Calculated properties

L10 CrPt
functional: r2SCAN
modulus of rigidity: 130 GPa
Young's modulus of elasticity: 319 GPa

KSrGeNbO<sub>6</sub> (F-43m)
functional: r2SCAN
average volume per atom: 11.8 Å3/atom

BeTiN<sub>2</sub> (P-4m2)
functional: HSE06
theoretical minimum direct band gap: 3.89 eV

Mn3AlC2 (P63/mmc)
functional: r2SCAN
theoretical E<sub>g</sub>: 0.00 eV

Ti3Cr3Ge2Si (P-62m)
functional: r2SCAN
modulus of rigidity: 95 GPa
Young's modulus of elasticity: 228 GPa

InTaS<sub>4</sub> (P2/c)
functional: HSE06+D3
theoretical minimum direct band gap: 1.08 eV
density: 5.65 g/cm3

Pd<sub>3</sub>Se<sub>4</sub>(210) surface (Fd-3m)
functional: r2SCAN
E<sub>surf</sub>: 0.62 J/m2

CuV4O11 (Cm)
functional: r2SCAN+U
remark: the magnetic order is undecided
total magnetic moment per atom: 0.06 μB per atom